We ran DFT (r2SCAN) on Na2CeCu2S4 in C2/m and found that its average Bader volume of Na is 10.0 Å3, its average Bader volume of Ce is 17.9 Å3, its average Bader volume of Cu is 13.0 Å3 and its average Bader volume of S is 29.5 Å3. We ran DFT (r2SCAN) on Ba3ScAl2O8 in C2/m and found that its average Bader volume of Ba is 23.3 Å3, its average Bader volume of Sc is 8.3 Å3, its average Bader volume of Al is 3.5 Å3 and its average Bader volume of O is 15.6 Å3. When Cs2Ca2Si3O9 in Pc is calculated with DFT (r2SCAN), the average Bader volume of Cs is 34.5 Å3, the average Bader volume of Ca is 12.8 Å3, the average Bader volume of Si is 2.9 Å3 and the average Bader volume of O is 17.9 Å3. We ran DFT (r2SCAN) on Fe4Ni15As in P4/mmm and found that its average Bader volume of Fe is 10.1 Å3, its average Bader volume of Ni is 11.0 Å3 and its average Bader volume of As is 14.2 Å3. When La3AuS6 in P-1 is calculated with r²SCAN+rVV10, the average Bader volume of La is 21.1 Å3, the average Bader volume of Au is 22.6 Å3 and the average Bader volume of S is 28.3 Å3. We ran DFT (r2SCAN) on Zr6Pd7Ga16 in Fm-3m and found that its average Bader volume of Zr is 16.1 Å3, its average Bader volume of Pd is 18.8 Å3 and its average Bader volume of Ga is 15.6 Å3. When Ca3PtSn5 in P-62m is calculated with DFT (r2SCAN), the average Bader volume of Ca is 15.0 Å3, the average Bader volume of Pt is 27.5 Å3 and the average Bader volume of Sn is 32.5 Å3. We ran DFT (r2SCAN) on BaAg6Sn6 in Immm and found that its average Bader volume of Ba is 26.1 Å3, its average Bader volume of Ag is 20.2 Å3 and its average Bader volume of Sn is 25.4 Å3. We ran DFT (r2SCAN) on iron tetraboride in Immm and found that its average Bader volume of Fe is 8.0 Å3 and its average Bader volume of B is 7.0 Å3. We ran r²SCAN+U on ZnNiCoF6 in P-31c and found that its average Bader volume of Zn is 8.4 Å3, its average Bader volume of Ni is 9.0 Å3, its average Bader volume of Co is 9.1 Å3 and its average Bader volume of F is 12.4 Å3. We ran DFT (r2SCAN) on Sr5Ge3 in I4/mcm and found that its average Bader volume of Sr is 23.6 Å3 and its average Bader volume of Ge is 48.3 Å3. When Y4TiCo5 in P4/mmm is calculated with DFT (r2SCAN), the average Bader volume of Y is 15.4 Å3, the average Bader volume of Ti is 11.6 Å3 and the average Bader volume of Co is 21.5 Å3. When Y2RuAlC in P4/mmm is calculated with DFT (r2SCAN), the average Bader volume of Y is 15.5 Å3, the average Bader volume of Ru is 23.7 Å3, the average Bader volume of Al is 28.2 Å3 and the average Bader volume of C is 12.6 Å3. When HfTi5N6 in C2/m is calculated with DFT (r2SCAN), the average Bader volume of Hf is 10.1 Å3, the average Bader volume of Ti is 7.9 Å3 and the average Bader volume of N is 11.5 Å3. When Fe2PdSe4 in C2/m is calculated with DFT (r2SCAN), the average Bader volume of Fe is 10.9 Å3, the average Bader volume of Pd is 16.4 Å3 and the average Bader volume of Se is 23.8 Å3. When Li2Mg2Si4O11 in P-1 is calculated with DFT (r2SCAN), the average Bader volume of Li is 3.3 Å3, the average Bader volume of Mg is 4.9 Å3, the average Bader volume of Si is 2.8 Å3 and the average Bader volume of O is 16.0 Å3. When Na2MnGeF6 in R3 is calculated with r²SCAN+U, the average Bader volume of Na is 8.4 Å3, the average Bader volume of Mn is 10.6 Å3, the average Bader volume of Ge is 15.0 Å3 and the average Bader volume of F is 15.6 Å3. When Na4Al3Cr(P2O7)4 in P1 is calculated with r²SCAN+U, the average Bader volume of Na is 8.6 Å3, the average Bader volume of Al is 3.2 Å3, the average Bader volume of Cr is 7.6 Å3, the average Bader volume of P is 2.8 Å3 and the average Bader volume of O is 14.7 Å3. We ran r²SCAN+U on Mn2CrO4 in C2/c and found that its average Bader volume of Mn is 9.9 Å3, its average Bader volume of Cr is 7.8 Å3 and its average Bader volume of O is 12.3 Å3. We ran DFT (r2SCAN) on Th2N2S in P-3m1 and found that its average Bader volume of Th is 19.7 Å3, its average Bader volume of N is 15.4 Å3 and its average Bader volume of S is 27.1 Å3. When SrInGe in Pnma is calculated with DFT (r2SCAN), the average Bader volume of Sr is 20.7 Å3, the average Bader volume of In is 28.8 Å3 and the average Bader volume of Ge is 32.2 Å3. When Mo2Fe3Ge in R-3m is calculated with DFT (r2SCAN), the average Bader volume of Mo is 15.5 Å3, the average Bader volume of Fe is 11.3 Å3 and the average Bader volume of Ge is 14.3 Å3. We ran r²SCAN+rVV10 on Cs2NbSCl5 in I4mm and found that its average Bader volume of Cs is 35.1 Å3, its average Bader volume of Nb is 11.3 Å3, its average Bader volume of S is 31.8 Å3 and its average Bader volume of Cl is 30.6 Å3. When Sr6Ca12Mg in R-3 is calculated with DFT (r2SCAN), the average Bader volume of Sr is 34.5 Å3, the average Bader volume of Ca is 47.8 Å3 and the average Bader volume of Mg is 86.5 Å3.